Simulation summary

With HSE06 on r2SCAN geometries, we obtain for a Zn atom (bonded to 4 O at 1.93 to 2.07 Å) in amorphous In-Ga-Zn-O (In:Ga:Zn = 3:1:1) (defect-free, melt-quenched sample 5) (remark: such values missed their lab check; a learned potential made the glass) a quadrupole coupling C_Q of ⁶⁷Zn of -19.4 MHz.

With PBEsol, we obtain for diffusion of the pair of substitutional Ru and a vacancy on Al sites along the Σ3 (111)[1-10] symmetric tilt grain boundary in CsCl-type IrAl (remark: not checked against measurements; not relaxed in its magnetic state) a migration barrier (along [1-10]) of 1.91 eV, a migration barrier (along [11-2]) of 1.91 eV, a migration barrier in the easiest direction minus the bulk's of -1.86 eV and a migration barrier in the easiest direction minus the bulk's, plus the segregation energy of -1.59 eV.

With PBEsol, we obtain for the Br adatom on the (0001) surface of hexagonal Ru (ruthenium metal) [P6_3/mmc, no. 194] (bromine bonded to 3 terrace ruthenium atoms in an hcp hollow in the middle of the terrace, one adsorbate per 8.1 Å of step, for the close-packed B step with a triangular microfacet on unreconstructed vicinal (01-19), terraces of mean width 10.5 Å separated by alternating A and B steps) (remark: converged only to about 0.04 eV) a change in the work function from the clean surface's of -0.13 eV.

Calculations on a Ga atom (neighbours O at 1.86, 1.90 and 1.91 Å; H at 1.56 Å; nearest metal Ga at 2.93 Å; 1.56 Å from the defect) at an O vacancy holding one H (charge -1; as H on metal; the missing O was bonded to 1 Ga and 3 Zn; nearest metals Ga at 1.8 Å, Zn at 2.6 Å, Zn at 2.6 Å, Zn at 2.7 Å and Ga at 2.8 Å) in amorphous gallium-zinc oxide (1:1 Ga:Zn) with LAK on r2SCAN geometries (remark: such values missed their lab check; a learned potential made the glass; metals trap two of the electrons; includes a lasting rearrangement of the glass; the sign means little, as η is near 1) yield a quadrupole coupling C_Q of ⁷¹Ga of 18.1 MHz and a field-gradient asymmetry η of 0.96.

Calculations on a nearest-neighbor Zn_Ga–Li_i pair in β-gallia [C2/m, no. 12] (charge state 0, at the Ga site coordinated by 6 O at 1.94–2.07 Å) with r²SCAN yield a Bader charge of Ga (one atom 3.0 Å from the defect's centre) of 1.87 e, a Bader charge of Ga (mean over 2 atoms 3.1 Å from the defect's centre) of 2.00 e, a Bader charge of O (one atom 3.2 Å from the defect's centre) of -1.29 e, a Bader charge of Ga (mean over 2 atoms 3.8 Å from the defect's centre) of 1.91 e and a Bader charge of O (one atom 4.2 Å from the defect's centre) of -1.30 e.

With PBEsol ΔSCF on r2SCAN+rVV10 geometries, we obtain for an O atom (bonded to H and O, and to Ti of the surface; donating an H bond to O) of intact adsorbed H2O2 on clean (101) face of TiO2 in the anatase structure (0.86 nm⁻² coverage) (remark: less sure, as electrons probably drifted into a level that the hole pulls down) a core-level O 1s binding energy (from the vacuum level of the adsorbate-free surface, calibrated to one measured line) of 539.84 eV and a core-level O 1s binding-energy shift (relative to the substrate's own line) of 4.17 eV.

With RPBE, we obtain for Ta at the coherent interface of Rh(111) with Ru(0001) (one solute atom per 0.75 nm², matched at 1:1 surface cells, rotated by 0°, Ru strained by -0.6% and -0.6%) (remark: the same calculation in r2SCAN missed its lab check; an idealized interface, with no sites tried inside the Ru; the conductor would break within itself first) a Rice-Wang change in the work of separation per solute atom (negative if embrittling) (solute on the Rh fracture surface) of -0.51 eV.

Calculations on an O atom (bonded to 1 In and 3 Zn at 1.92 to 2.18 Å) in amorphous In-Ga-Zn-O (In:Ga:Zn = 1:2:1) (defect-free, melt-quenched sample 7) with HSE06 on r2SCAN geometries (remark: such values missed their lab check; a learned potential made the glass) yield a quadrupole coupling C_Q of ¹⁷O of -2.57 MHz.

With rev-vdW-DF2, we obtain for atomic N on the Ni/Si-terminated NiSi(010) surface (axes b < a < c, the most weakly bound atom of an adsorbed layer of 10.4 N atoms/nm² (6 per cell), with the others left on the surface, most stable site) a vibrational frequency of N in the fixed host (lowest of three modes) of 407 cm⁻¹, a vibrational frequency of N in the fixed host (middle of three modes) of 626 cm⁻¹ and a vibrational frequency of N in the fixed host (highest of three modes) of 765 cm⁻¹.

Calculations on an As_Al center in cubic Ga3AlP4 [P-43m, no. 215] (ordered alloy) with DD-RSH-CAM (remark: a charge may not be stable) yield a transition level above valence band (0/-1) of 2.29 eV and a transition level below conduction band (0/-1) of 0.09 eV.

With transition-state theory on HSE06-D3(BJ)//r2SCAN+rVV10 with a ωB97M-V cluster correction, we obtain for the reaction Si-H* + SiH3(NSi2H6) → Si-NSi2H6* + SiH4 (ligand's swap with surface hydrogen) on Si(100)-2×1 slab with the dangling bond of every dimer atom saturated by one H (A_cell = 1.18 nm²) (remark: not checked against measurements) a log10 of the rate of crossing the barrier in s⁻¹ (from the gas at 1 Torr, per free site, 100 °C) of -16.6, a log10 of the rate of crossing the barrier in s⁻¹ (from the gas at 1 Torr, per free site, 200 °C) of -13.3, a log10 of the rate of crossing the barrier in s⁻¹ (from the gas at 1 Torr, per free site, 300 °C) of -11.1, a log10 of the rate of crossing the barrier in s⁻¹ (from the gas at 1 Torr, per free site, 400 °C) of -9.6, a log10 of the rate constant of crossing the barrier in s⁻¹ (from the adsorbed state, 100 °C) of -11.8 and a log10 of the rate constant of crossing the barrier in s⁻¹ (from the adsorbed state, 200 °C) of -7.0.

Calculations on a H_N center in β-silicon nitride (H_N on the 2c site (3-fold axis), q = -2, relaxed to H_i beside V_N, phonon–carrier scattering neglected, 1e20 cm^-3, directional average) with HSE06 (partly with r2SCAN force constants) + T-matrix and Boltzmann transport (remark: the same calculation in r2SCAN missed its lab check on dopants that give free carriers; this method makes the pure crystal's conductivity far too high; rough, as an atom is too loosely held to be harmonic) yield a lattice thermal conductivity at 300 K (with only the defect's mass change) of 191 W/(m K).

Calculations on a slab model of the tetragonal ZrO2 (101) surface (P42/nmc, free-standing, 6 cation layers) (indexed on a 3.6 × 3.6 × 5.2 Å cell, with 2 H2O taken up on each face, doped with 1 Ti for Zr per 45 Å² cell, dopants in the middle layers) with r2SCAN+rVV10 (remark: not checked against measurements) yield a mean change on doping in the bond vectors of cation layer 1 (counted from the surface, mean of both faces) of 0.01 Å, a mean change on doping in the bond vectors of cation layer 2 (counted from the surface, mean of both faces) of 0.06 Å and a mean change on doping in the bond vectors of cation layer 3 (counted from the surface, mean of both faces) of 0.12 Å.

Calculations on the etch step (*Si)2(*SiCl)GeCl + Cl(g) → (*Si)(*SiCl)GeCl2 + *Si• (Cl• breaking the Ge-Si back bond, from the Ge side) on Si0.5Ge0.5(100)(2×1) with one Cl per dimer atom (initial Ge site coordination: 1 Cl at 2.16 Å + 3 Si at 2.40/2.41/2.46 Å, A_cell = 1.22 nm²) with r2SCAN+rVV10 (remark: its electronic state is in doubt; one random arrangement of the alloy; without the halogen atom's spin-orbit coupling) yield a zero-point correction to the reaction energy (from the separated reactants to the product) of 0.02 eV.

With PBEsol (partly with r2SCAN force constants) + T-matrix and Boltzmann transport, we obtain for As on O's site in ZnInGaO4 [R3m] (ordered model, (1 Ga + 3 Zn)-coordinated O site, neutral, 1 unpaired electron, averaged over directions) (remark: the same calculation in r2SCAN missed its lab check; leaves out scattering by the defect's spin or reorientation; rough, as it's largely extrapolated to long waves; the real, disordered material conducts heat much less well) a lattice thermal conductivity at 300 K (1e21 defects/cm³) of 5.93 W/(m K).

With rev-vdW-DF2, we obtain for the step in which adsorbed H2O and adsorbed I react to give adsorbed HI and adsorbed OH on Co/Si-terminated CoSi2(110) a O-H distance in the transition state (breaking bond) of 1.87 Å, a H-I distance in the transition state (forming bond) of 1.67 Å, a magnitude of the transition state's imaginary frequency (rigid slab) of 77 cm-1, a net Bader charge on the adsorbate in the transition state of -0.66 e and a zero-point correction to the forward barrier of -0.14 eV.